Calculated properties

| crystal | space group | case | method | result |
|---|---|---|---|---|
| L12 Ni3Fe | - | - | PBEsol+DMFT | largest lasting moment of a d shell in the paramagnet 2.525 μB; largest instantaneous moment of a d shell 2.748 μB |
| Sc6Si2Te3Se | P-1, no. 2 | V_Te^0 defect (site 1 of 2), 36 atoms per supercell, pure elements as reference | PBEsol | formation energy 3.4 eV |
| kaliochalcite (KH3Cu2S2O10) | - | Li_Cu defect, 1/4 substitution | r2SCAN+D3(BJ) | net spin moment of the cell 4 μB; largest spin moment on one atom 0.969 μB |
| BaGa2Ge2 | P-3m1, no. 164 | - | rev-vdW-DF2 | density of states within about 0.2 eV of the Fermi level 0.252 states/eV per atom |